Ru(0001), with a quarter layer of O in hcp hollows (2×2), surface Ru atom (bonded to H, O and 9 Ru, and to As of the adsorbate; 1.0 Å below the adsorbate-free surface's top heavy atom; one of 2 alike) beside reacted AsH3 (split into As (on Ru) and 3 × H (on Ru)), coverage 0.99 per nm² | PBEsol ΔSCF on r2SCAN+rVV10 geometries (remark: its lab check passed, but had no case like this; other products may be lower) | core-level Ru 3d5/2 binding energy (from the Fermi level, calibrated to one measured line): 280.03 eV | core-level Ru 3d5/2 binding-energy shift (relative to the substrate's own line): 0.04 eV
bare RuAl(110) surface, surface Ru atom (bonded to 6 Al and 4 Ru, and to O and C of the adsorbate; 0.1 Å above the adsorbate-free surface's top heavy atom; one of 3 alike) beside intact adsorbed tricarbonyl(1,3-cyclohexadiene)ruthenium, coverage 1.00 per nm² | PBEsol ΔSCF on r2SCAN+rVV10 geometries (remark: its lab check passed, but had no case like this; its calibration, in a metal, may not carry over) | core-level Ru 3d5/2 binding energy (from the Fermi level, calibrated to one measured line): 278.95 eV